First-principles data

formula & space group & functional & remark & result \\
\hline
Ni2Pt3 & R-3m & r²SCAN & - & largest atomic moment 1.11 μB; magnetisation 0.00 T; size of the spin polarisation at Fermi level 0.00 %; lead of parallel spins over the best other order -19 meV per magnetic atom \\
Ba2Gd5Sb3Te4 & I4/mmm & r²SCAN & - & largest atomic moment 7.10 μB; magnetisation 0.00 T; size of the spin polarisation at Fermi level 0.00 %; lead of parallel spins over the best other order -18 meV per magnetic atom \\
La2Co & I4/mcm & r²SCAN & - & largest atomic moment 1.44 μB; magnetisation 0.00 T; size of the spin polarisation at Fermi level 0.00 %; lead of parallel spins over the best other order -90 meV per magnetic atom \\
Mn6Ge & P-1 & r²SCAN & - & largest atomic moment 3.64 μB; magnetisation 0.00 T; size of the spin polarisation at Fermi level 0.00 %; lead of parallel spins over the best other order -174 meV per magnetic atom \\
V2SiO4 & Pmma & r²SCAN & the magnetic order is undecided & largest atomic moment 2.10 μB; magnetisation 0.00 T; lead of parallel spins over the best other order -396 meV per magnetic atom \\
Ni31FeO32 & Pm-3m & r²SCAN+U & - & largest atomic moment 3.43 μB; magnetisation 0.04 T; lead of parallel spins over the best other order -107.4 meV per magnetic atom \\
CuMg6Ni11O18 & P1 & r²SCAN+U & - & largest atomic moment 1.67 μB; magnetisation 0.04 T \\
Sr6MgCo2WO14 & P4/n & r²SCAN+U & the magnetic order is undecided & largest atomic moment 2.50 μB; magnetisation 0.23 T; size of the spin polarisation at Fermi level 99 %; lead of parallel spins over the best other order 0.0 meV per magnetic atom \\
Co18Au20Ge3 & I4/mmm & r²SCAN & the magnetic order is undecided & largest atomic moment 2.09 μB; magnetisation 0.65 T; size of the spin polarisation at Fermi level 44 %; lead of parallel spins over the best other order 0.0 meV per magnetic atom \\
BaV10O17 & C2/c & r²SCAN+U & the magnetic order is undecided & largest atomic moment 1.48 μB; magnetisation 0.38 T; lead of parallel spins over the best other order -19 meV per magnetic atom \\
Ti2V4N5 & Cmmm & r²SCAN & - & largest atomic moment 1.19 μB; magnetisation 0.00 T; size of the spin polarisation at Fermi level 0.00 % \\
Ru4Zn2SnGe & P4/mmm & r²SCAN+rVV10 & the magnetic order is undecided & largest atomic moment 0.24 μB; magnetisation 0.11 T; size of the spin polarisation at Fermi level 36 %; lead of parallel spins over the best other order 3 meV per magnetic atom \\
Ba4RuZn & R-3m & r²SCAN & - & largest atomic moment 0.20 μB; magnetisation 0.00 T; size of the spin polarisation at Fermi level 0.00 %; lead of parallel spins over the best other order -14 meV per magnetic atom \\
KLuCu3Ni3(P2O7)4 & P2 & r²SCAN+U & - & largest atomic moment 1.74 μB; magnetisation 0.00 T; lead of parallel spins over the best other order -7 meV per magnetic atom \\
Y12Co35AuB24 & Cmmm & r²SCAN & the magnetic order is undecided & largest atomic moment 0.77 μB; magnetisation 0.02 T; size of the spin polarisation at Fermi level 5 % \\
AgMoO3 & Pm-3m & r²SCAN & the magnetic order is undecided & largest atomic moment 0.10 μB; magnetisation 0.04 T; size of the spin polarisation at Fermi level 5 %; lead of parallel spins over the best other order 2 meV per magnetic atom \\